| formula | system | functional | interatomic distance r(Si-N) for the bond to the departing group [Å] | magnitude of the unstable-mode frequency [1/cm] |
|---|---|---|---|---|
| fourth transition state in the aqueous cleavage of the Si-N bond of Si(NH2)F2-N(SiH3)2 (a cluster model of silicon nitride) by H3PO4 with H3O⁺ | 3 further explicit waters, etchant at 1 mol/L, its parts already together, associative path; at this point: H transfer | B3LYP-D4/C-PCM | 1.949 | 480 |